{"formula": "amorphous Al2O3 with 7.2×10¹⁴ OH/cm²", "case": "reaction [C3H4F3S]* + MoO2Cl2 → Cl* + [C3H4F3S]MoO2Cl at a full inhibitor layer of CF3C2H4SH (bound by CF3C2H4SH + OH* → C3H4SF3* + H2O; 2.7 per nm²), less one molecule per cell,, 1.11 nm² supercell", "xc": "r²SCAN+rVV10", "remark": "an unconfirmed saddle; one patch of a glass that a learned potential made; other bonds change too; the slab has a lower form", "Bader net atomic charge of the reacting Al at the saddle point [e]": 2.58, "Bader net atomic charge of the reacting S at the saddle point [e]": -0.35, "Bader net atomic charge of the reacting Mo at the saddle point [e]": 2.39, "Bader net atomic charge of the reacting Cl at the saddle point [e]": -0.70}
{"formula": "AlN(10-10) fully covered by NH2 on the top Al sites and H on the top N sites, one per site", "case": "reaction N-AlMe2* + H → N-AlMe* + CH4 (ligand's removal by a hydrogen atom; following N-H* + AlMe3 → N-AlMe2* + CH4; the grafted Al is bonded to one N and one NH2 of the surface), 0.93 nm² surface cell", "xc": "r²SCAN+rVV10", "Bader net atomic charge on the reacting Al atom, transition state [e]": 2.27, "Bader net atomic charge on the reacting C atom, transition state [e]": -0.54, "Bader net atomic charge on the reacting H atom, transition state [e]": -0.16}